DFT results

orthorhombic lead(IV) sulfide (Pnnm, No. 58) by rSCAN => onset of strong absorption (10 per μm) 1.424 eV, reflectance at 589 nm 27.15 %, refractive index at 589 nm 3.041, extinction coefficient at 589 nm 0.607, refractive index at 193 nm 1.618, extinction coefficient at 193 nm 1.518
rhombohedral Ag2In2SeSTe2 (R3m, No. 160), SL with (m, n) = (2, 2) by DFT (PBEsol) => volume 30 Å³/atom
tetragonal Ti4MoCo3 (P4/mmm, No. 123) by r2SCAN meta-GGA => calculated band gap 0.0 eV
orthorhombic Ag3Au3Sn2 (Pmm2, No. 25), SL with (m, n) = (1, 1) by WC => energy of formation 0.0 eV/atom
tetragonal Hf4Ni (I4/mmm, No. 139) by DFT (PBEsol) => density of states within about 0.4 eV of the Fermi level 1.022 states/eV per atom
monoclinic In2Cu5Ir5 (P2/m, No. 10), SL with (m, n) = (1, 1) by MACE-MPA-0 (machine-learned potential) => bulk modulus 163 GPa
orthorhombic BaSrSn2N4 (P2221, No. 17), SL with (m, n) = (2, 2) by DFT (PBEsol) => mean electron mass 0.25 m_e
orthorhombic MgLa2CN (Cmme, No. 67), SL with (m, n) = (2, 2) by r2SCAN meta-GGA => density 5.342 g/cm³, mean distance to the nearest neighbour 2.269 Å, lattice constant a 5.484 Å, lattice constant b 13.48 Å, lattice constant c 11.04 Å, mean distance from N to its 6 nearest neighbours 2.591 Å
hexagonal ordered Ta0.5Nb0.5B2 (P6/mmm, No. 191), SL with (m, n) = (1, 1) by DFT (PBEsol) => elastic constant C44 232.9 GPa, Poisson's ratio (Hill average) 0.217, longitudinal speed of sound in a polycrystal 7.865 km/s, transverse speed of sound in a polycrystal 4.728 km/s, elastic Debye temperature 746.7 K
Rb2InGaAs2H2 (P3m1), 1 + 1 superlattice by optB88-vdW (remark: doubtful: it includes the strain energy of another functional's geometry) => energy of formation -0.5 eV/atom
InAl2NAsP (Pm), 1 + 1 superlattice by PET-MAD-S 1.6 (machine-learned potential) => energy of formation -0.5 eV/atom
rhombohedral NaSbSe2 (R-3m, No. 166) by PET-OMat-S (machine-learned potential) => volume 26 Å³/atom
scandium(III) selenide, sheet by HSE06+BSE => binding energy of the lowest direct exciton 0.517 eV, energy of the lowest bright exciton 2.320 eV
orthorhombic MoWBC2 (Pmm2, No. 25), SL with (m, n) = (2, 2) by DFT (PBEsol) => volume 9 Å³/atom
tetragonal K2TiCl5 (P4/mmm, No. 123) by MACE-MPA-0 (machine-learned potential) => energy of formation -1.9 eV/atom
quaternary Heusler MnFeCoGa (F-43m), 1 + 1 superlattice by DFT (PBEsol) => density of states within about 0.4 eV of the Fermi level 0.874 states/eV per atom, spin polarisation near the Fermi level 70.53 %, largest spin moment on one atom 2.384 μB